Compound & System & Method & Remark & ETS(covered) − ETS(clean), both relative to the gas phase [eV] \\
\hline
reaction Ru(cymene)(tmm)* → Ru(tmm)* + cymene* on Ru(0001) precovered with 5.0 H per nm² & 1.59 nm² cell, cymene: p-cymene, tmm: trimethylenemethane & rev-vdW-DF2 & this method missed its lab check on clean surfaces' barriers; the search may have missed a lower arrangement of the layer; the saddle is mainly another motion than the bond's breaking; the clean surface's value is doubtful & 0.18 \\